We ran DFT (r2SCAN) on a Zn atom (bonded to 4 O; 2.74 Å from the defect) at interstitial H (charge -1; as a hydroxyl; nearest metals Zn at 2.4 Å, Zn at 2.5 Å, Zn at 2.7 Å, Zn at 2.8 Å and Zn at 2.8 Å) in a-InZnO (In:Zn = 1:5) (remark: not checked against measurements; a learned potential made the glass; it may ionize in a larger cell; metals trap two of the electrons, and in HSE06 such forms are almost never as stable as charge +1; without the cell's charged background, about 0.2 eV higher per unit of positive charge; with the core hole its sign may differ) and found that its Zn 1s binding energy shift in the initial-state approximation, relative to the Zn mean in the pristine film is -0.19 eV and its initial-state contribution to the Zn 1s binding energy shift, referenced to the same atom with no defect present is -0.37 eV.
We ran DFT (r2SCAN) on a Zn atom (bonded to 4 O; 3.91 Å from the defect) at an O vacancy (charge 0; the missing O was bonded to 3 In and 1 Zn; nearest metals In at 1.9 Å, Zn at 2.3 Å, In at 2.4 Å, In at 2.5 Å and Zn at 2.8 Å) in amorphous In-Ga-Zn-O (In:Ga:Zn = 2:1:3) (remark: not checked against measurements; a learned potential made the glass; it may ionize in a larger cell; with the core hole its sign may differ) and found that its Zn 1s binding energy shift in the initial-state approximation, relative to the Zn mean in the pristine film is -0.13 eV and its initial-state contribution to the Zn 1s binding energy shift, referenced to the same atom with no defect present is -0.03 eV.